First-principles data

compound  space group  method  calculated band-gap energy [eV]
NaFe2I2Br6  P-1  r2SCAN+U+rVV10  0.63